With r²SCAN+rVV10 with HSE06 band edges, we obtain for Fm-3m NaI(100) on Fm-3m Na2Te(111) a valence band lineup (film measured from the substrate) of -1.06 eV and a conduction band lineup (film measured from the substrate) of 0.686 eV.
With r²SCAN+rVV10 with HSE06 band edges, we obtain for the RbCl(100)/hexagonal MoTe2(0001) heterointerface a valence band lineup (film measured from the substrate) of -2.15 eV and a conduction band lineup (film measured from the substrate) of 2.94 eV.
With r²SCAN+rVV10 with HSE06 band edges, we obtain for the Y3TaO7(010)/BiGaO3(001) heterointerface a valence band lineup (film measured from the substrate) of -0.493 eV and a conduction band lineup (film measured from the substrate) of 1.63 eV.
Calculations on the SnTe(100)/Ba2ZnSb2(010) heterointerface with r²SCAN+rVV10 with HSE06 band edges yield a valence band lineup (film measured from the substrate) of 0.364 eV and a conduction band lineup (film measured from the substrate) of 0.00396 eV.